Simulation summary

DFT-PBE run on Ni2CuAl in P3m1, no. 156, fixed Ni2CuSn cell finished: electronic DOS in a window of about ±0.4 eV centered on the Fermi energy = 0.725 states/eV per atom
DFT (LDA) run on HfMo3S8 in P-6m2, no. 187 finished: electronic DOS in a window of about ±0.4 eV centered on the Fermi energy = 0.103 states/eV per atom
rVV10 run on GaAl5N5As in P3m1 finished: electronic DOS in a window of about ±0.4 eV centered on the Fermi energy = 0.095 states/eV per atom
DFT-PBEsol run on KNb4O5F in P4/mmm, no. 123, +5.4% shear deformation between [100] and [001] finished: electronic DOS in a window of about ±0.4 eV centered on the Fermi energy = 0.240 states/eV per atom, strain-induced change in total energy = 6.598 meV/atom, shear stress = 3.035 GPa
rev-vdW-DF2 run on SnHf3Se2Te6 in P3m1, no. 156 finished: electronic DOS in a window of about ±0.4 eV centered on the Fermi energy = 0.497 states/eV per atom
DFT-r2SCAN run on Ti8CN3 in C222, no. 21 finished: electronic DOS in a window of about ±0.4 eV centered on the Fermi energy = 0.472 states/eV per atom
DFT-PBE run on TaNbS5 in Imma, no. 74, external pressure of 2 GPa (remark: doubtful: the average over energy may be far from the value at the Fermi level itself, and can even change the other way) finished: electronic DOS in a window of about ±0.4 eV centered on the Fermi energy = 0.419 states/eV per atom
DFT-PBE run on Ta3Nb3C2N4 in Cm, at 5 GPa finished: electronic DOS in a window of about ±0.4 eV centered on the Fermi energy = 0.330 states/eV per atom
DFT (LDA) run on V2WMoS8 in P-6m2, +1.5% biaxial strain in the (0001) plane finished: electronic DOS in a window of about ±0.4 eV centered on the Fermi energy = 0.395 states/eV per atom, maximum local spin moment = 0.000 Bohr magnetons
DFT (LDA) run on Pt8In2Se in P4/mmm, no. 123 finished: electronic DOS in a window of about ±0.4 eV centered on the Fermi energy = 0.435 states/eV per atom
LAK run on FePt3 in P4/mmm, no. 123, +2.25% (001) biaxial strain finished: electronic DOS in a window of about ±0.4 eV centered on the Fermi energy = 0.641 states/eV per atom, maximum local spin moment = 3.631 Bohr magnetons [measured: unstrained FePt3 (Cu3Au type, Pm-3m): ordered moment = 3.3 μB (for Fe, atomically ordered, neutron diffraction)]
DFT-PBEsol run on Pb3C2Ge in P3m1, no. 156 finished: electronic DOS in a window of about ±0.4 eV centered on the Fermi energy = 0.245 states/eV per atom
rSCAN run on Ti2MoW3Al10 in P4mm, no. 99 finished: electronic DOS in a window of about ±0.4 eV centered on the Fermi energy = 0.500 states/eV per atom
DFT (LDA) run on W3TaS2Se6 in Pm, no. 6 finished: electronic DOS in a window of about ±0.4 eV centered on the Fermi energy = 0.244 states/eV per atom
DFT-PBE run on W3Mo5N8 in P3m1, no. 156, +1% (0001) biaxial strain (remark: doubtful: the average over energy may be far from the value at the Fermi level itself, and can even change the other way) finished: electronic DOS in a window of about ±0.4 eV centered on the Fermi energy = 0.394 states/eV per atom
DFT-PBE run on CoNi3B2 in C2, no. 5, -2.4% (100) biaxial strain finished: electronic DOS in a window of about ±0.4 eV centered on the Fermi energy = 0.806 states/eV per atom, maximum local spin moment = 0.011 Bohr magnetons, strain-induced change in total energy = 12.97 meV/atom, mean in-plane stress σ_∥ (positive = tensile) = -10.18 GPa, spin polarization ratio near the Fermi energy = -5.67 %
DFT-PBE run on HfTa2NbO8 in Imm2, no. 44 finished: electronic DOS in a window of about ±0.4 eV centered on the Fermi energy = 0.376 states/eV per atom
RPBE run on Sn3Ge3P5N3 in P-6, no. 174 finished: electronic DOS in a window of about ±0.4 eV centered on the Fermi energy = 0.232 states/eV per atom
DFT-r2SCAN run on Sn2Si3GeP8 in Pm, no. 6 finished: electronic DOS in a window of about ±0.4 eV centered on the Fermi energy = 0.125 states/eV per atom
r2SCAN+rVV10 run on HfTi3Si8 in Amm2, no. 38, -3% (100) biaxial strain finished: electronic DOS in a window of about ±0.4 eV centered on the Fermi energy = 0.236 states/eV per atom
DFT-PBE run on Ti8C5 in R-3m, no. 166, external pressure of 12 GPa finished: electronic DOS in a window of about ±0.4 eV centered on the Fermi energy = 0.483 states/eV per atom
PBEsol+SOC run on WZrSe4 in Pmn21, no. 31 finished: electronic DOS in a window of about ±0.4 eV centered on the Fermi energy = 0.540 states/eV per atom
DFT-PBE run on W4AlC3 in P63/mmc finished: electronic DOS in a window of about ±0.4 eV centered on the Fermi energy = 0.563 states/eV per atom
DFT-PBEsol run on Pt4GeSi3 in Pmn21, no. 31, +1.2% (010) biaxial strain finished: electronic DOS in a window of about ±0.4 eV centered on the Fermi energy = 0.257 states/eV per atom, strain-induced change in total energy = 3.429 meV/atom, mean in-plane stress σ_∥ (positive = tensile) = 3.072 GPa
DFT (LDA) run on W2MoReTe8 in Pmm2, no. 25 finished: electronic DOS in a window of about ±0.4 eV centered on the Fermi energy = 0.232 states/eV per atom
r2SCAN+D3(BJ) run on Ta3Hf4TiSi8 in Pmm2, no. 25 finished: electronic DOS in a window of about ±0.4 eV centered on the Fermi energy = 0.470 states/eV per atom
DFT-PBEsol run on Fe9PtPd2 in P4/mmm, no. 123, +1% biaxial (001) strain at constant perpendicular cell length finished: electronic DOS in a window of about ±0.4 eV centered on the Fermi energy = 1.128 states/eV per atom, spin polarization ratio near the Fermi energy = -52.02 %, maximum local spin moment = 2.691 Bohr magnetons, strain-induced change in total energy = 2.996 meV/atom, mean in-plane stress σ_∥ (positive = tensile) = 4.018 GPa
DFT (LDA) run on Pt3Pd4NiSi8 in Pm, no. 6, +3% strain applied along the [100] axis finished: electronic DOS in a window of about ±0.4 eV centered on the Fermi energy = 0.260 states/eV per atom, strain-induced change in total energy = 7.513 meV/atom, uniaxial normal stress (compression negative) = 5.571 GPa
PBE+D3(BJ) run on Zr5AsPTe4 in R3m, no. 160, +1% (0001) biaxial strain finished: electronic DOS in a window of about ±0.4 eV centered on the Fermi energy = 0.350 states/eV per atom, strain-induced change in total energy = 1.917 meV/atom, mean in-plane stress σ_∥ (positive = tensile) = 1.329 GPa
rev-vdW-DF2 run on LaLuB6C6 in R3m, no. 160 finished: electronic DOS in a window of about ±0.4 eV centered on the Fermi energy = 0.209 states/eV per atom
DFT-PBEsol run on Ce in Fm-3m, no. 225, initially C2/m (remark: doubtful) finished: electronic DOS in a window of about ±0.4 eV centered on the Fermi energy = 2.974 states/eV per atom
DFT-PBEsol run on Ta6WB7 in C2/m, no. 12, fixed Ta6WC7 cell finished: electronic DOS in a window of about ±0.4 eV centered on the Fermi energy = 0.206 states/eV per atom